Computed values

[r2SCAN shifted to the HSE06 gap] K2(H6TeO6)(SeO4) (C2/c): E_onset (direct absorption, α = 1/μm) = 6.05 eV, calculated absorption onset relative to the band gap = 0.34 eV, E_onset (direct absorption, α = 10/μm) = 6.87 eV, optical absorption coefficient for vertical transitions at a wavelength of 589 nm = 0.00 per μm, photovoltaic efficiency limit of a 0.5 μm film from direct optical transitions = 0.0 %
[r2SCAN+rVV10 shifted to the HSE06 gap] Rb2BeBr4 (P2_1/m): E_onset (direct absorption, α = 1/μm) = 5.95 eV, calculated absorption onset relative to the band gap = 0.23 eV, E_onset (direct absorption, α = 10/μm) = 6.80 eV, optical absorption coefficient for vertical transitions at a wavelength of 589 nm = 0.00 per μm, photovoltaic efficiency limit of a 0.5 μm film from direct optical transitions = 0.0 %
[r2SCAN+rVV10 shifted to the HSE06 gap] C17H18N2O2 (P-1): E_onset (direct absorption, α = 1/μm) = 3.39 eV, calculated absorption onset relative to the band gap = 0.00 eV, E_onset (direct absorption, α = 10/μm) = 3.41 eV, optical absorption coefficient for vertical transitions at a wavelength of 589 nm = 0.00 per μm, photovoltaic efficiency limit of a 0.5 μm film from direct optical transitions = 1.8 %
[r2SCAN shifted to the HSE06 gap] anorthite (CaAl2Si2O8) (P-1): E_onset (direct absorption, α = 1/μm) = 7.51 eV, calculated absorption onset relative to the band gap = 0.79 eV, E_onset (direct absorption, α = 10/μm) = 8.36 eV, optical absorption coefficient for vertical transitions at a wavelength of 589 nm = 0.00 per μm, photovoltaic efficiency limit of a 0.5 μm film from direct optical transitions = 0.0 %
[r2SCAN shifted to the HSE06 gap with spin–orbit coupling] BaPb(SO4)2 (Pmc2_1): E_onset (direct absorption, α = 1/μm) = 5.46 eV, calculated absorption onset relative to the band gap = 0.13 eV, E_onset (direct absorption, α = 10/μm) = 5.64 eV, optical absorption coefficient for vertical transitions at a wavelength of 589 nm = 0.00 per μm, photovoltaic efficiency limit of a 0.5 μm film from direct optical transitions = 0.0 %
[r2SCAN shifted to the HSE06 gap] Ca4AcO(BO3)3 (Cm): E_onset (direct absorption, α = 1/μm) = 6.69 eV, calculated absorption onset relative to the band gap = 0.88 eV, E_onset (direct absorption, α = 10/μm) = 7.23 eV, optical absorption coefficient for vertical transitions at a wavelength of 589 nm = 0.00 per μm, photovoltaic efficiency limit of a 0.5 μm film from direct optical transitions = 0.0 %
[r2SCAN+rVV10 shifted to the HSE06 gap] C12H16O2 (P2_1/c): E_onset (direct absorption, α = 1/μm) = 5.20 eV, calculated absorption onset relative to the band gap = 0.17 eV, E_onset (direct absorption, α = 10/μm) = 6.76 eV, optical absorption coefficient for vertical transitions at a wavelength of 589 nm = 0.00 per μm, photovoltaic efficiency limit of a 0.5 μm film from direct optical transitions = 0.0 %
[r2SCAN+U shifted to the HSE06 gap] AcCrTeO6 (P312): E_onset (direct absorption, α = 1/μm) = 4.64 eV, calculated absorption onset relative to the band gap = 0.54 eV, E_onset (direct absorption, α = 10/μm) = 5.31 eV, optical absorption coefficient for vertical transitions at a wavelength of 589 nm = 0.00 per μm, photovoltaic efficiency limit of a 0.5 μm film from direct optical transitions = 0.0 %